PBEsol predicts that the MnNi$_{5}$(100) surface in No. 65 (3.5 Å slab) has a work function of 4.81 eV.